DFT results

Be5CdO6 (Cm), on the lattice of Be5ZnO6 by HSEsol -> calculated minimum direct energy gap 5.277 eV
niningerite (MgS) by GW (G₀W₀@PBE) -> calculated minimum direct energy gap 5.285 eV
Ge3Si5 (P3m1) by PW91 -> calculated minimum direct energy gap 0.582 eV
SrCaNF (R3m), +0.5% biaxial strain in the (0001) plane by vdW-DF-cx -> calculated minimum direct energy gap 1.915 eV